DFT results

DFT (r2SCAN) run on rhombohedral AuCuF6(11-20) surface (R-3), 10.6-Å-thick slab finished: CBM depth below vacuum = 8.63 eV
DFT (PBEsol) run on orthorhombic Eu2Cu3AuGe4 (C222) finished: net spin moment = 1.35 μB/atom
DFT (r2SCAN) run on tetragonal V4CrMn3 (P4/mmm), molybdenum dopant on a chromium site (Mo_Cr), sublattice concentration 1/4 finished: lattice parameter a = 2.873 Å, c = 11.54 Å, avg. dopant–NN distance (8 neighbors) = 2.538 Å, change in cell volume per atom = 1.281 %
DFT (r2SCAN) run on baddeleyite-type TaNO(110) surface, 7.0-Å-thick slab finished: specific surface energy = 1.83 J/m2